First-principles data

We ran DFT-r2SCAN on Sn in solid solution in orthorhombic Ni2Si (space group Pnma, orthorhombic) (chemical potentials bounded by the elemental phases or spontaneous vacancy formation, competing compounds not considered) (remark: not checked against measurements; this route is in doubt) and found that its equilibrium interstitial diffusion activation energy Q in the Ni-rich limit, measured from its lowest-energy site is 7.05 eV and its equilibrium interstitial diffusion activation energy Q in the Si-rich limit, measured from its lowest-energy site is 5.47 eV.
We ran RPBE on r2SCAN geometries on Ti in solid solution in cubic Ni3Si (space group Pm-3m, cubic) (chemical potentials bounded by the elemental phases or spontaneous vacancy formation, competing compounds not considered) (remark: not checked against measurements) and found that its equilibrium interstitial diffusion activation energy Q in the Ni-rich limit, measured from its lowest-energy site is 5.59 eV and its equilibrium interstitial diffusion activation energy Q in the Si-rich limit, measured from its lowest-energy site is 4.67 eV.
We ran PBEsol on r2SCAN geometries on Sb in solid solution in orthorhombic TiSi2 (space group Cmcm, orthorhombic) (chemical potentials bounded by the elemental phases or spontaneous vacancy formation, competing compounds not considered) (remark: not checked against measurements) and found that its equilibrium interstitial diffusion activation energy Q in the Ti-rich limit, measured from its lowest-energy site is 7.88 eV and its equilibrium interstitial diffusion activation energy Q in the Si-rich limit, measured from its lowest-energy site is 6.87 eV.
When Nb in solid solution in orthorhombic IrSi (space group Pnma, orthorhombic) (chemical potentials bounded by the elemental phases or spontaneous vacancy formation, competing compounds not considered) is calculated with PBEsol on r2SCAN geometries (remark: not checked against measurements), the equilibrium interstitial diffusion activation energy Q in the Ir-rich limit, measured from its lowest-energy site is 3.79 eV and the equilibrium interstitial diffusion activation energy Q in the Si-rich limit, measured from its lowest-energy site is 4.67 eV.
We ran optB86b-vdW on r2SCAN geometries on Si in solid solution in hexagonal VN (space group P-6m2, hexagonal) (chemical potentials bounded by the elemental phases or spontaneous vacancy formation, competing compounds not considered) (remark: not checked against measurements) and found that its equilibrium interstitial diffusion activation energy Q in the V-rich limit, measured from its lowest-energy site is 6.63 eV and its equilibrium interstitial diffusion activation energy Q in the N-rich limit, measured from its lowest-energy site is 9.37 eV.
When V in solid solution in cubic NbC (space group Fm-3m, cubic) (chemical potentials bounded by the elemental phases or spontaneous vacancy formation, competing compounds not considered) is calculated with DFT-r2SCAN (remark: not checked against measurements; this route is in doubt), the equilibrium interstitial diffusion activation energy Q in the Nb-rich limit, measured from its lowest-energy site is 8.03 eV and the equilibrium interstitial diffusion activation energy Q in the C-rich limit, measured from its lowest-energy site is 8.09 eV.
We ran PBEsol on r2SCAN geometries on dissolved Au in RuSi (space group Pm-3m) (rich limits set by the pure elements or spontaneous vacancies, ignoring other compounds) (remark: not checked against measurements; this route is in doubt) and found that its equilibrium interstitial diffusion activation energy Q in the Ru-rich limit, measured from its lowest-energy site is 7.67 eV and its equilibrium interstitial diffusion activation energy Q in the Si-rich limit, measured from its lowest-energy site is 7.50 eV.
When In in solid solution in cubic TiN (space group Fm-3m, cubic) (chemical potentials bounded by the elemental phases or spontaneous vacancy formation, competing compounds not considered) is calculated with optB86b-vdW on r2SCAN geometries (remark: not checked against measurements), the equilibrium interstitial diffusion activation energy Q in the Ti-rich limit, measured from its lowest-energy site is 10.50 eV and the equilibrium interstitial diffusion activation energy Q in the N-rich limit, measured from its lowest-energy site is 13.02 eV.
We ran RPBE on r2SCAN geometries on Ag in solid solution in hexagonal NbN (space group P-6m2, hexagonal) (chemical potentials bounded by the elemental phases or spontaneous vacancy formation, competing compounds not considered) (remark: not checked against measurements; a lower, disordered structure isn't counted; this route is in doubt) and found that its equilibrium interstitial diffusion activation energy Q in the Nb-rich limit, measured from its lowest-energy site is 9.47 eV and its equilibrium interstitial diffusion activation energy Q in the N-rich limit, measured from its lowest-energy site is 11.38 eV.
When Na in solid solution in hexagonal NbSi2 (space group P6222, hexagonal) (chemical potentials bounded by the elemental phases or spontaneous vacancy formation, competing compounds not considered) is calculated with DFT-r2SCAN (remark: not checked against measurements), the equilibrium interstitial diffusion activation energy Q in the Nb-rich limit, measured from its lowest-energy site is 4.27 eV and the equilibrium interstitial diffusion activation energy Q in the Si-rich limit, measured from its lowest-energy site is 4.01 eV.
When Ga in solid solution in tetragonal Nb4N3 (space group I4/mmm, tetragonal) (chemical potentials bounded by the elemental phases or spontaneous vacancy formation, competing compounds not considered) is calculated with optB86b-vdW on r2SCAN geometries (remark: not checked against measurements), the equilibrium interstitial diffusion activation energy Q in the Nb-rich limit, measured from its lowest-energy site is 4.58 eV and the equilibrium interstitial diffusion activation energy Q in the N-rich limit, measured from its lowest-energy site is 6.59 eV.
We ran RPBE on r2SCAN geometries on dissolved Cd in Ta4N5 (space group I4/m) (rich limits set by the pure elements or spontaneous vacancies, ignoring other compounds) (remark: not checked against measurements; this route is in doubt) and found that its equilibrium interstitial diffusion activation energy Q in the Ta-rich limit, measured from its lowest-energy site is 4.80 eV and its equilibrium interstitial diffusion activation energy Q in the N-rich limit, measured from its lowest-energy site is 5.52 eV.
We ran optB86b-vdW on r2SCAN geometries on Os in solid solution in tetragonal IrO2 (space group P42/mnm, tetragonal) (chemical potentials bounded by the elemental phases or spontaneous vacancy formation, competing compounds not considered) (remark: not checked against measurements; this route is in doubt) and found that its equilibrium interstitial diffusion activation energy Q in the Ir-rich limit, measured from its lowest-energy site is 6.65 eV and its equilibrium interstitial diffusion activation energy Q in the O-rich limit, measured from its lowest-energy site is 9.48 eV.